First-principles data

Q: What does PW91 give for Cs6Y2ScAs3Se3 (P-62m) (remark: doubtful: it includes the strain energy of another functional's geometry)?
A: The alloy formation enthalpy from the P-6m2 parent compounds Cs2YAsSe and Cs2ScAsSe is -1.606 meV per atom.

Task: estimate the PW91 result for Sc2YCs6As3Se3 (P-62m) (remark: doubtful: it includes the strain energy of another functional's geometry).
Answer: alloy formation enthalpy from the P-6m2 parent compounds Cs2YAsSe and Cs2ScAsSe -1.969 meV per atom